Computed values

amorphous InGaZnO$_{4}$, Ga atom (bonded to 4 O at 1.82 to 1.89 Å), defect-free, quenched sample 7; r²SCAN with semicore states (remark: such values missed their lab check; a learned potential made the glass; the sign means little, as η is near 1); C_Q(⁷¹Ga) 10.3 MHz
amorphous In-Ga mixed oxide with a molar In-to-Ga ratio of 1:2, Ga atom (bonded to 4 O; to 5 O without the defect; 2.11 Å from the defect) at an O vacancy (charge +2; the missing O was bonded to 4 Ga; nearest metals Ga at 2.1 Å, Ga at 2.1 Å, Ga at 2.1 Å, Ga at 2.2 Å and Ga at 3.3 Å); LAK on r²SCAN geometries (remark: such values missed their lab check; a learned potential made the glass); C_Q(⁷¹Ga) 18.1 MHz
amorphous In-Ga oxide (In:Ga = 1:5), Ga atom (bonded to 4 O; 3.89 Å from the defect) at an O vacancy holding one H (charge +1; as H on metal; the missing O was bonded to 3 Ga; nearest metals Ga at 2.0 Å, Ga at 2.2 Å, Ga at 2.7 Å, Ga at 3.0 Å and Ga at 3.3 Å); r2SCAN meta-GGA (remark: such values missed their lab check; a learned potential made the glass; includes a lasting rearrangement of the glass); C_Q(⁷¹Ga) 19.0 MHz; asymmetry η$_{Q}$ of the quadrupole coupling tensor 0.86
amorphous Ga$_{2}$O$_{3}$, Ga atom (bonded to 4 O at 1.84 to 1.90 Å) (the higher in coupling of 2 such), defect-free, quenched sample 4; LAK on r²SCAN geometries (remark: such values missed their lab check; a learned potential made the glass; the sign means little, as η is near 1); C_Q(⁷¹Ga) 15.2 MHz